Calculated properties

Compound; Space group; Case; Theory; Remark; Result
Mo(110) slab with a p(2×1) array of O adatoms in threefold-coordinated hollows (½ monolayer); -; "surface Mo atom (bonded to H, O and 10 Mo; 1.2 Å below the adsorbate-free surface's top heavy atom) beside reacted MeSH (split into CH3S (on Mo) and H (on Mo)), adsorbed at an areal density of 0.89/nm²"; RPBE ΔSCF on r²SCAN+rVV10 geometries; "its lab check passed, but had no case like this; other products may be lower"; "EB(Mo 3d5/2) (EF = 0, calibrated to one experimental line) 228.03 eV; molybdenum 3d5/2 core-electron binding energy shift (ΔCEBE) from the same level in the substrate 0.13 eV"
pristine Ru(0001); -; "reaction [C3H9OSi]* + Hf(NMe2)4 → NMe2* + [C3H9OSi]Hf(NMe2)3* (Hf(NMe2)4 = tetrakis(dimethylamido)hafnium) at a full inhibitor layer of methoxytrimethylsilane (bound by SiMe3(OMe) → SiC4H11O* + ½ H2; 2.5 per nm²), in-plane cell area 1.57 nm²"; rev-vdW-DF2//r²SCAN+rVV10; not checked against measurements; E(adsorbed products) − E(separated reactants) 0.49 eV
beta-trisilicon tetranitride; -; selenium-on-nitrogen substitution (Se_N), Wyckoff 2c, CN = 3 (Si), d_avg = 1.73 Å; r²SCAN with HSE06 band edges; "the host's gap may be too narrow; this method missed its lab check"; "transition level ε(+2/+1) measured from the VBM 0.53 eV; transition level ε(+2/+1) measured down from the CBM 5.24 eV; transition level ε(+1/−1) measured from the VBM 3.79 eV; transition level ε(+1/−1) measured down from the CBM 1.97 eV"
2H-WS2:Br (P63/mmc, [Br] = 7.7×10²⁰ cm⁻³, 2.08% of S sites); -; bulk layered host at its undoped r2SCAN+rVV10 lattice constants, regularly spaced neutral dopants, without spin-orbit effects; TASK on r²SCAN+rVV10 geometries; "not checked against measurements; its carriers are neither clearly free nor bound; the conduction band edge is ill-defined"; "shift on doping of the fourth-lowest level into which the conduction band edge splits (majority spin) 0.043 eV; spectral weight of the fourth-lowest level into which the conduction band edge splits (majority spin) 11 %"
the reaction SiHCl2* → SiCl2* + H* on Ru/Si-terminated CsCl-type RuSi(110); -; -; harmonic transition-state theory on RPBE//rev-vdW-DF2; -; "decadic logarithm of the forward rate coefficient in s⁻¹ at 200 °C 8.9; decadic logarithm of the forward rate coefficient in s⁻¹ at 300 °C 9.8; decadic logarithm of the forward rate coefficient in s⁻¹ at 400 °C 10.4; log10 of the reverse rate coefficient in s⁻¹ per surface site at 300 °C, for unit coverages of the reacting species 10.5"
4H-carborundum; P6_3mc; interstitial iridium (Ir_i), minimum-energy configuration at every charge state; HSE06; "a charge isn't stable at this strain; not checked against measurements"; (0/-1) charge transition level above the VBM at -2% biaxial strain in the (001) plane 1.332 eV
reaction RhCp(CO)2* → Rh(cyclo[CCHCHCHCH])(CO)2* + H* on Rh(111) precovered with 3.8 NH per nm²; -; slab cell with a surface area of 1.57 nm²; RPBE//rev-vdW-DF2; -; "activation energy from the adsorbed reactant 0.98 eV; ETS − E(gas-phase reactant) 0.03 eV; change in apparent activation energy relative to the clean surface, both measured from the gas phase 0.28 eV"
Li5Sn2; R-3m; crystal structure from r2SCAN; r²SCAN+SOC; -; Fermi velocity averaged over the Fermi surface 8.94 ×10⁵ m/s
gas-phase reaction InH2F → InH + HF; -; -; transition-state theory on CCSD(T)//PBE0-D3(BJ); not checked against measurements; "common logarithm of the unimolecular rate coefficient in the high-pressure limit (s⁻¹), 200 °C -6.3; common logarithm of the unimolecular rate coefficient in the high-pressure limit (s⁻¹), 300 °C -2.8; common logarithm of the unimolecular rate coefficient in the high-pressure limit (s⁻¹), 400 °C -0.4"
low quartz (silicon dioxide); -; interstitial nitrogen (N_i), μ_tot(q = 0) = 1 μB, μ_tot(q = -1) = 0 μB; DD-r²SCAN; such values missed their lab check; "relaxation energy in charge state 0, from the equilibrium geometry of charge state -1 2.79 eV; Huang–Rhys S of the final charge state 0 after a vertical transition at the geometry of charge state -1 110; ħΩ (charge 0, 0/-1 configuration coordinate) 23 meV; relaxation energy in charge state -1, from the equilibrium geometry of charge state 0 2.04 eV; Huang–Rhys S of the final charge state -1 after a vertical transition at the geometry of charge state 0 56; ħΩ (charge -1, 0/-1 configuration coordinate) 32 meV"
amorphous In-Ga-Zn oxide (In:Ga:Zn = 1:3:2); -; O atom (bonded to 1 In and 3 Zn at 1.96 to 2.11 Å), defect-free, quenched sample 3; r²SCAN with semicore states; "such values missed their lab check; a learned potential made the glass; the sign means little, as η is near 1"; ¹⁷O quadrupolar coupling constant C_Q 1.93 MHz
isolated Ru adatom on Cu(111) with 25% W in the top layer; -; -; PBEsol; "the same calculation in r2SCAN+rVV10 missed its lab check on metal adatoms; the added element's arrangement is assumed; one such structure, met by chance"; adsorption energy from the free atom, once it has entered or rearranged the surface -7.393 eV